{"formula": "Li4Cl3Br", "sg": "Pm-3m", "case": "+1.2% biaxial strain in the (001) plane", "xc": "DSH+SOC", "calculated E_g^dir [eV]": 8.835}
{"formula": "AcZn2PN4", "sg": "I-42m", "xc": "SCAN0", "calculated E_g^dir [eV]": 4.071}
{"formula": "AuInTe2", "sg": "P1, triclinic", "case": "+1.6% biaxial strain parallel to (001)", "xc": "MS0", "calculated E_g^dir [eV]": 1.011}
{"formula": "CsO3Cl", "sg": "R3m, rhombohedral", "xc": "HSE", "calculated E_g^dir [eV]": 7.313}